Calculated properties

## decomposition of surface-bound CH$_2$OH to surface-bound HCHO and hydrogen adatom on Ru(0001)
RPBE//rev-vdW-DF2 results
barrier height from the adsorbed reactant to the transition state: 0.76 eV

## the reaction BHCl2* → BHCl* + Cl* on Mo(110)
rev-vdW-DF2 results
remark: this method missed its lab check
barrier height from the adsorbed reactant to the transition state: 0.04 eV
transition-state energy referenced to the vapor-phase reactant: -2.36 eV